First-principles data

* α-cristobalite SiO2(101) with a single-silanol density of 4.9 nm⁻², band of the antisymmetric Mo-N stretch of N bonded to two C and Mo (mixed with the symmetric N-C stretch of CH3 bonded to N; rock of CH3 bonded to N; one mode per cell) at the reacting site after the step O-Mo(NMe2)3* → O-MoH(NMe2)2* + MeN=CH2 (earlier: Mo(NMe2)4 binds at O-H and loses NMe2 as HNMe2), 1.6 nm² cell: PBEsol (remark: such values missed their lab check in r2SCAN+rVV10; the product may have lower forms) harmonic wavenumber 587 cm-1